Computed values

[LDA+SOC] SrPdMnGe2 in I-4m2, (100) surface, 4.3 Å film: magnetic moment = 0.65 μB/atom
[DFT-HSE06] Co2Pd3Ni in P3m1, (11-20) surface, 3.9 Å film: magnetic moment = 1.03 μB/atom
[MS-PBEl] V3S4 in C2/m: magnetic moment = 0.29 μB/atom
[DFT-PBEsol] Ir6NiGa5, (001)-cut slab, ≈13-Å-thick layer, film plane {110} in the underlying cubic frame: magnetic moment = 0.06 μB/atom
[DFT-PBEsol] Mn2Fe4CoNiPd4 in Pmm2: magnetic moment = 1.84 μB/atom
[DFT-r2SCAN] LaFeSi3(100) surface in I4mm, 4.1-Å-thick slab: magnetic moment = 0.56 μB/atom
[DFT-r2SCAN] IrCo3(11-20) surface in P-6m2, 3.9-Å-thick slab: magnetic moment = 1.54 μB/atom
[rVV10] CrAlSe3 in P21/m: magnetic moment = 0.60 μB/atom